Simulation summary

We ran HSE06 on r²SCAN geometries on an O atom (neighbours Ga at 1.87 Å (which has 4 O), In at 2.11 Å (4 O), In at 2.12 Å (5 O); 3.29 Å from the defect) at an O vacancy (charge 0; the missing O was bonded to 3 In and 1 Ga; nearest metals In at 1.6 Å, In at 2.2 Å, In at 2.5 Å, Ga at 2.6 Å and Zn at 3.4 Å) in a-InGaZnO4 (low density, 4.75 g/cc) (remark: such values missed their lab check; a learned potential made the glass) and found that its quadrupole coupling C_Q of ¹⁷O is 5.53 MHz and its field-gradient asymmetry η is 0.66.

We ran HSE06 on r²SCAN+rVV10 geometries on polar orthorhombic (Pca21) HfO2 with Y on 6.25% of the cation sites, Si on 3.12% of the cation sites and compensating vacancies on 1.56% of the O sites (stress-free, one quasi-random Hf29Y2SiO63 cell, uniform polarization reversal with oxygen crossing the cation planes, through Pbcm) and found that its theoretical band gap (at the transition state) is 5.3 eV.

When the unimolecular decomposition of CHFI2(g) to CHFI(g) and I(g) is calculated with CCSD(T)//ωB97X-D3(BJ) (remark: not checked against measurements), the bond dissociation energy at 0 K is 2.05 eV.

We ran r²SCAN+rVV10 on rev-vdW-DF2 geometries on an ordered monolayer of the carboxylic acid C7H6O2 (R-COOH → RCOO* + ½ H2, R = phenyl) on bare Co(0001) surface (grafting density 3.17 molecules/nm², 1 per simulation cell) (remark: not checked against measurements) and found that its reaction energy per molecule (from the uncoated surface and the gas, negative if favourable) is -1.32 eV and its work function of the uncoated surface is 5.10 eV.

When a Ga atom (bonded to 4 O; to 5 O without the defect; 3.38 Å from the defect) at an O vacancy holding two H (charge 0; as two H on metals; the missing O was bonded to 2 Ga and 1 Zn; nearest metals Ga at 1.8 Å, Zn at 2.0 Å, Zn at 2.5 Å, Zn at 2.6 Å and Zn at 3.5 Å) in non-crystalline Ga-Zn oxide of metal composition Ga:Zn = 1:2 is calculated with LAK on r²SCAN geometries (remark: such values missed their lab check; a learned potential made the glass; includes a lasting rearrangement of the glass), the quadrupole coupling C_Q of ⁷¹Ga is -6.3 MHz.

When SiH4 adsorbed on diamond(111), with one H on each top C atom (coverage 1.14 per nm², intact) is calculated with r²SCAN+rVV10, the net Bader charge on the adsorbate is 0.00 e and the vacuum level shift on adsorption is -0.01 eV.

We ran r2SCAN on ZrO2 (Pca2₁) doped with Ge at 6.25% of the cation sublattice (film orientation (111), +2% biaxial strain, Zr30Ge2O64 simulation cell, one quasi-random structure) (remark: not checked against measurements; the polar phase is strongly distorted) and found that its mean static permittivity (at fixed strain) is 32.4, its static permittivity normal to the film (at fixed strain) is 33.5, its mean optical permittivity is 4.94, its static permittivity along the long axis a (at fixed strain) is 20.6, its static permittivity along b (at fixed strain) is 35.8 and its static permittivity along the polar axis c (at fixed strain) is 40.8.

We ran ωB97M-V//ωB97X-D3(BJ) on the gas-phase dissociation hmds → (CH3)3SiN + SiMe3 (parent molecule: bis(trimethylsilyl)aminyl radical) (remark: not checked against measurements) and found that its bond dissociation energy at 0 K is 4.45 eV.

When a freestanding (001)-oriented HfO2 thin film 8 cation layers thick, cut from the ferroelectric orthorhombic Pca2_1 phase (bulk P ∥ c, clean slab, +/− faces set by P as cut) is calculated with r²SCAN+rVV10 (remark: not checked against measurements; the film left that phase as it relaxed, and what it became depends on the search), the spacing between cation layers 7 and 8 (counted from the polarization's positive face) is 2.631 Å.

When an ordered monolayer of the phosphonic acid C12H27O3P (R-PO(OH)2 → RPO3H* + ½ H2, R = dodecyl) on bare Au(111) surface (grafting density 3.43 molecules/nm², 1 per simulation cell) is calculated with rev-vdW-DF2 (remark: without the herringbone reconstruction), the number of gauche bonds in the tails is 0 per cell, the mean number of bonds to the surface is 2 per molecule and the mean bond length from the molecule's O to the surface's Au is 2.29 Å.

We ran r2SCAN on H_i near the Al2O3/GaN(0001) interface (3.5 Å into the GaN from interface 2, the N face, (000-1), of GaN against Al2O3, bonded to 1 N at charge +1, bonded to 3 Ga at charge -1, Fermi level at the VBM of GaN, against H2 molecules) (remark: one site in one model; its depth differs with its charge; not checked against measurements) and found that its formation energy (charge +1) is -0.70 eV and its formation energy (charge -1) is 4.07 eV.

We ran r²SCAN+rVV10 on the reaction C4H7O* + H2O → butanal + OH* at a full inhibitor layer of butanal (bound by butanal → C4H7O* + ½ H2; 3.8 per nm²) on clean Ru(0001) surface (cell footprint 1.57 nm²) (remark: this method missed its lab check on layers' densities and losses) and found that its transition-state energy (relative to the separated reactants) is 0.02 eV, its reaction energy (from the separated reactants to the adsorbed products) is -0.19 eV, its reaction energy (from the separated reactants to the separated products) is 0.67 eV and its desorption energy of the gaseous product is 0.86 eV.

When the reaction [C4H10O3P]* + Mo(CO)6 → [C4H10O3P]Mo(CO)5* + CO at a full inhibitor layer of butylphosphonic acid (bound by BuPO3H2 + OH* → PC4H10O3* + H2O; 3.4 per nm²), less one molecule per cell, on amorphous SiO2 film surface with an areal OH density of 4.1/nm² (A = 1.45 nm², P = 10 Pa) is calculated with transition-state theory on ωB97M-V//r²SCAN+rVV10 (remark: not checked against measurements; one patch of a glass that a learned potential made; the separated products may be too high; the slab has a lower form; with estimated vibrations), the Arrhenius activation energy of desorption of the gaseous product (250 °C) is 0.10 eV and the log10 of the rate constant of desorption of the gaseous product in s⁻¹ (250 °C) is 12.6.

When fluorine interstitial (F_i) in a-In-Ga-Zn-O with In:Ga:Zn = 1:3:6 (site of a threefold-coordinated fluoride anion at charge -1, F–Zn distances of 2.06, 2.09 and 2.23 Å, Fermi energy at the conduction band edge, with respect to ½F2) is calculated with HSE06 (remark: a learned potential made the glass; not checked against measurements; one site in one model), the formation energy (charge -1) is -3.62 eV.

We ran DD-PBE0 on HSE06 geometries on a Sb atom occupying a Zn lattice site in ZnO (zinc monoxide) (charge +2, spin 1/2, about C3v symmetry, nucleus: O with 1 Sb at 1.99 Å and 3 Zn at 2.08 to 2.10 Å, 1.99 Å from the atom with the most spin, mean of 3 alike) (remark: this charge is never the stable one) and found that its isotropic ¹⁷O hyperfine coupling a is -128 MHz, its axial ¹⁷O hyperfine coupling b (A∥ = a + 2b) is -25.1 MHz, its quadrupole coupling eQVzz/h of ¹⁷O is -3.81 MHz and its net spin on the atom (in its Voronoi cell) is 0.149 electrons.

When the elementary step SiCl3I* → SiCl3* + I* on the Si-terminated (011) surface of IrSi (axes b < a < c) is calculated with harmonic transition-state theory on optB88-vdW//rev-vdW-DF2 (remark: the same calculation in rev-vdW-DF2 missed its lab check on barriers), the log10 of the forward rate constant in s⁻¹ (200 °C) is 9.6, the log10 of the forward rate constant in s⁻¹ (300 °C) is 10.1, the log10 of the forward rate constant in s⁻¹ (400 °C) is 10.5, the log10 of the backward rate constant in s⁻¹ (300 °C, per site at unit coverages) is -4.2 and the log10 of the reaction probability per collision from the gas (300 °C) is -0.8.